Simulation summary

We ran r2SCAN+rVV10 on the reaction O-H* + Hf(NMe2)4 → O-Hf(NMe2)3* + HNMe2 (Hf(NMe2)4 = tetrakis(dimethylamido)hafnium) at a full inhibitor layer of imidazole (bound by imidazole + OH* → C3H3N2* + H2O; 3.3 per nm²), less one molecule per cell, on a-HfO₂ (6.7 OH/nm²) (1.19 nm² cell) (remark: not checked against measurements; one patch of a glass that a learned potential made) and found that its energy change of reaction from isolated reactants to adsorbed products is -1.73 eV and its overall energy change of reaction from isolated reactants to isolated products is -1.11 eV.
When the reaction AlHMe2 → C2H6Al* + H* (by C-H scission, on the surface's metal atoms; AlHMe2 = hydridodimethylaluminium) at a full inhibitor layer of butanethiol (bound by BuSH → C4H9S* + ½ H2; 5.6 per nm²), less one molecule per cell, on bare TiN(100) (1.78 nm² cell) is calculated with rev-vdW-DF2//r2SCAN+rVV10 (remark: not checked against measurements; other bonds change too; the inhibitors move aside, over an unknown barrier; the reference layer relaxed to a lower form), the energy change of reaction from isolated reactants to adsorbed products is 0.24 eV.